LAK predicts that Be4Br6ICl [P1] (remark: doubtful: it includes the strain energy of another functional's geometry) has a formation energy referenced to the Cm phases of Be2Br3I and Be2Br3Cl of 2.925 meV per atom.